| Compound | Symmetry | Case | Functional | Result |
|---|---|---|---|---|
| (100)-oriented MgHf$_{2}$Ni$_{2}$ surface | P4/mbm, no. 127 | 10.8 Å thin film | r²SCAN+rVV10 | surface energy σ 2.31 J/m2 |
| (110)-oriented SrRh$_{2}$SiGe surface | P4/nmm, no. 129 | 8.5 Å thin film | r²SCAN-L | DOS within ~0.2 eV of E$_{F}$ 0.499 states/eV per atom |